We ran optB86b-vdW on r2SCAN geometries on dissolved Fe in Hf (space group P63/mmc, no. 194) (remark: the same calculation in r2SCAN missed its lab check on differences between solutes) and found that its equilibrium E_a for diffusion via vacancies, from the ground-state site is 2.93 eV.
We ran r2SCAN on dissolved Sb in Mo (space group Im-3m, no. 229) (remark: this method missed its lab check on differences between solutes) and found that its equilibrium E_a for diffusion via vacancies, from the ground-state site is 4.25 eV.
We ran PBEsol on r2SCAN geometries on dissolved W in Au (space group Fm-3m) (remark: the same calculation in r2SCAN missed its lab check on differences between solutes) and found that its equilibrium E_a for diffusion via vacancies, from the ground-state site is 2.49 eV.
When dissolved Cd in W (space group Pm-3n, no. 223) is calculated with RPBE on r2SCAN geometries (remark: the same calculation in r2SCAN missed its lab check on differences between solutes), the equilibrium E_a for diffusion via vacancies, from the ground-state site is 5.87 eV.
When dissolved Bi in Os (space group P63/mmc, no. 194) is calculated with optB86b-vdW on r2SCAN geometries (remark: the same calculation in r2SCAN missed its lab check on differences between solutes), the equilibrium E_a for diffusion via vacancies, from the ground-state site is 5.46 eV.
When dissolved Li in Zr (space group P63/mmc, no. 194) is calculated with r2SCAN (remark: this method missed its lab check on differences between solutes), the equilibrium E_a for diffusion via vacancies, from the ground-state site is 2.83 eV.
When dissolved Cd in Ti (space group P63/mmc) is calculated with PBEsol on r2SCAN geometries (remark: the same calculation in r2SCAN missed its lab check on differences between solutes; this route is in doubt), the equilibrium E_a for diffusion via vacancies, from the ground-state site is 2.65 eV.
We ran RPBE on r2SCAN geometries on dissolved Os in Ta (space group Im-3m, no. 229) (remark: the same calculation in r2SCAN missed its lab check on differences between solutes) and found that its equilibrium E_a for diffusion via vacancies, from the ground-state site is 4.75 eV.